With r²SCAN+rVV10, we obtain for S/Ru(0001) with 15.9 S atoms nm⁻² adsorbed on the originally clean surface (surface area of 0.76 nm² per cell) (remark: a rebuilt layer, which a real surface needn't reach; from a provisional projection) an average ICOHP of the intact Ru–Ru back bonds before surface modification, for a lifted surface Ru that binds 4 added S of -1.50 eV and a mean ICOHP of the surviving back bonds to ruthenium after modification, for a lifted surface ruthenium atom bonded to 4 of the added sulfur atoms of -0.84 eV.
Calculations on Br-covered RuAl(110) at a coverage of 16.0 Br atoms/nm², starting from the clean surface (surface area of 1.00 nm² per cell) with r²SCAN+rVV10 (remark: a rebuilt layer, which a real surface needn't reach; from a provisional projection; r2SCAN+rVV10's magnetism here may be an artefact) yield a ⟨ICOHP⟩ of intact Al–Ru back bonds, before modification, surface Al sites taking up 1 added Br of -1.89 eV and a final-state average ICOHP of the unbroken back bonds to Ru of surface Al atoms having 1 added Br neighbors of -1.80 eV.